Calculated properties

Mo(CO)/Mo(110) / optB88-vdW//rev-vdW-DF2 (remark: the same calculation in rev-vdW-DF2 missed its lab check) / reaction energy to form it from solid molybdenum and gaseous CH4, H2O and H2: 1.59 eV
nitrogen incorporated in place of oxygen in the amorphous InGaZnO4 network, mean for 3 sites with 3 indium and 1 gallium next to the defect anion, Fermi level at the bottom of the conduction band, ½N2 and ½O2 as references / HSE06 hybrid DFT (remark: a learned potential made the glass; not checked against measurements, and a related check on crystals missed) / ΔEf (charge -1): 3.95 eV
CH3CHCHCH2/Ru(10-15) / optB88-vdW//rev-vdW-DF2 (remark: the same calculation in rev-vdW-DF2 missed its lab check) / reaction energy of formation from gaseous CH4 and gaseous H2: 1.55 eV
Mo(NH)(OH) bound to the (001) face of β-Mo2N terminated by both molybdenum and nitrogen / rev-vdW-DF2 (remark: this method missed its lab check) / reaction energy to form it from solid molybdenum and gaseous NH3, H2O and H2: -1.28 eV
atomic Rh adsorbed on Rh(111) precovered with 3.0 PF3 per nm², 1.01 nm² cell / rev-vdW-DF2 (remark: this method missed its lab check on clean surfaces) / ΔE_form vs. Rh(s): 1.54 eV / change in adsorption energy relative to the clean surface (positive = weaker binding): 0.00 eV
atomic P adsorbed on Si-terminated hexagonal MoSi2(10-11) / rev-vdW-DF2 (remark: this method missed its lab check) / reaction energy of formation from gaseous PH3 and gaseous H2: -1.30 eV
W((CH3)3CN)(N(CH3)2)2 adsorbed on Si-terminated tetragonal WSi2(112) / rev-vdW-DF2 (remark: this method missed its lab check) / reaction energy to form it from solid tungsten and gaseous CH4, NH3 and H2: 4.04 eV
CHCCHC/Ir(211) / rev-vdW-DF2 (remark: this method missed its lab check) / reaction energy of formation from gaseous CH4 and gaseous H2: 3.96 eV
atomic Ni adsorbed on Al/Ni-terminated NiAl(110) precovered with 7.5 AlCl per nm², 0.94 nm² cell / r2SCAN+rVV10//rev-vdW-DF2 (remark: the same calculation in rev-vdW-DF2 missed its lab check on clean surfaces) / ΔE_form vs. Ni(s): -0.66 eV / change in adsorption energy relative to the clean surface (positive = weaker binding): -1.86 eV
N on O's site in amorphous In-Zn oxide (In:Zn = 1:1), at an O site originally bonded to In at 2.08 Å, In at 2.09 Å, In at 2.26 Å, In at 2.33 Å, Fermi level at the conduction band minimum, against ½N2 and ½O2 / HISS (remark: a learned potential made the glass; not checked against measurements, and a related check on crystals missed; one site in one model; includes a lasting rearrangement of the glass) / ΔEf (charge -1): 4.37 eV
CH3CH2CH adsorbed on C49 TiSi2(021) with Si termination (a < c < b setting) / rev-vdW-DF2 (remark: this method missed its lab check) / reaction energy of formation from gaseous CH4 and gaseous H2: 1.81 eV
(O2)_i in amorphous In–Ga–Zn–O (In:Ga:Zn = 2:1:3), adjacent to a void, where the charge 0 state is a triplet O2 molecule with no metal bound to either O, Fermi energy at the conduction band edge, relative to gaseous O2 / DD-PBE0 (remark: a learned potential made the glass; not checked against measurements, and a related check on crystals missed; without dispersion; one site in one model) / ΔEf (charge 0): 0.73 eV / ΔEf (charge -1): 0.22 eV / ΔEf (charge -2): -0.70 eV